Within PBE+D3(BJ), 1T-HfS2 [P-3m1] (-2% uniaxial strain along [1-100]) is found to have a mh* (harmonic average over directions) of 0.612 mₑ, an elastic strain energy of 3.793 meV/atom and an axial stress under uniaxial loading (tensile positive) of -2.817 GPa.

Ga2AlAs2Sb [Cm] was studied in DFT (LDA) (remark: doubtful: the gap is so narrow that the bands may be inverted), where its mh* (harmonic average over directions) equals 0.089 mₑ.

Within DFT-PBE, monoclinic F3 Ga4 N3 [C2, no. 5] is found to have a mh* (harmonic average over directions) of 1.218 mₑ.

Within DFT (LDA), monoclinic Ge1 O2 Zn1 [Cm, no. 8] (on the lattice of SnGeO2) (remark: doubtful: the gap is so narrow that the bands may be inverted) is found to have a mh* (harmonic average over directions) of 1.348 mₑ.

monoclinic ordered WSe1.75Te0.25 [Cm, no. 8] (-1.2% biaxial strain in the (100) plane) was studied in PBE+D3(BJ), where its mh* (harmonic average over directions) equals 0.994 mₑ, its elastic strain energy equals 4.268 meV/atom and its mean in-plane normal stress in the tension-positive convention equals -2.775 GPa.

Within DFT-PBEsol, ZrCuSiAs-type LaMnAsO [P4/nmm, no. 129] (at 4 GPa) (remark: doubtful: the gap is so narrow that the bands may be inverted) is found to have a mh* (harmonic average over directions) of 0.530 mₑ.

tetragonal Al2 La1 Lu1 O6 [I-42m, no. 121] (-2% uniaxial strain along [110]) was studied in DFT-PBE, where its mh* (harmonic average over directions) equals 1.061 mₑ, its elastic strain energy equals 3.286 meV/atom and its axial stress under uniaxial loading (tensile positive) equals -5.059 GPa.

Within PBE+D3(BJ), thortveitite-type magnesium pyrophosphate (-1.6% biaxial strain in the (001) plane) (remark: doubtful) is found to have a mh* (harmonic average over directions) of 2.233 mₑ.

Within DFT-PBEsol, orthorhombic ordered Ge0.375Si0.625 [Amm2, no. 38] (-1% biaxial strain in the (100) plane) (remark: doubtful: the gap is so narrow that the bands may be inverted) is found to have a mh* (harmonic average over directions) of 0.176 mₑ.

Within AM05, rhombohedral Al1 O6 Sc3 [R3, no. 146] (remark: doubtful) is found to have a mh* (harmonic average over directions) of 1.374 mₑ.

orthorhombic O5 Sn1 W1 [Pmn2_1, no. 31] was studied in DFT-PBE, where its mh* (harmonic average over directions) equals 2.473 mₑ.

YScInN3 [P3m1] was studied in RPBE (remark: doubtful), where its mh* (harmonic average over directions) equals 0.434 mₑ.